crystal	space group	expt.	functional	remark	bulk modulus [GPa]
HfNbCSb	#164	-	PET-OMAD-S (machine-learned potential)	-	160
Co7Ag	#42	-	EAM (force field)	-	170
argon	#166	Ar (fcc, Fm-3m): bulk modulus = 2.7 GPa (low temperature)	r2SCAN+D3(BJ)	-	3
Cs2SnBr4I2	#139	-	PET-MAD-S 1.6+D3(BJ) (machine-learned potential)	-	14
BaLiSeF	#129	-	PBEsol	-	45
CsSbSeTe	#160	-	PET-OMAD-S (machine-learned potential)	-	31
B2PAs	#122	-	GFN1-xTB (tight binding)	-	157
Rb3MnCl5	I4/mcm	-	HISS	-	13
NbSe2	Pa-3	NbSe2 (P63/mmc): bulk modulus = 41 GPa	GFN1-xTB (tight binding)	-	66
CdSb2	#98	-	LDA	-	40
Ir8Ag	#139	-	SevenNet-l3i5 (machine-learned potential)	-	295
Pt2Cu3	#139	-	SevenNet-0 (machine-learned potential)	-	171
pyrite-type cobalt phosphosulphide	-	-	PET-OMAD-S (machine-learned potential)	-	160
GaAl4B3Sb8	#8	-	SevenNet-0 (machine-learned potential)	-	57
NaBaHgSb	#216	-	r²SCAN	-	28
Mn5Fe	#38	-	SevenNet-0 (machine-learned potential)	-	259
Fe7Pd	I4/mmm	-	PBEsol	-	177
KAlSe2	#122	-	PBEsol	-	27
Mn4Rh4Ir3RuSi4	#215	-	MACE-MPA-0 (machine-learned potential)	-	231
Zr2CdN	#63	-	MACE-MPA-0 (machine-learned potential)	-	124
KHCl2	#11	-	rev-vdW-DF2	-	10
Nb2CoNiSi2	R-3m	-	PET-OMat-S (machine-learned potential)	-	159
SnNi2AuIn2	#65	-	PET-OMat-S (machine-learned potential)	-	93
tritin octafluoride	#14	-	r2SCAN+rVV10	-	32
SiSb4Se7	#164	-	r2SCAN+rVV10	-	38
Mn3In2Si	#65	-	r²SCAN	doubtful: the cells may differ in a second way, such as a distortion that only some of them made, so their differences needn't come from the stated change	81
TaWCo3Ni3	#38	-	r²SCAN	-	276
Li2FeGeSe4	#31	-	PET-OMat-S (machine-learned potential)	-	34
V2NbCu3	#123	-	HSE06	-	169
Eu2Pd2Ag	#15	-	PBEsol	-	71
RhNiCu3Al5	P4mm	-	HSE06	-	144
ordered GaTe0.5Se0.5	#156	-	BEEF-vdW	-	15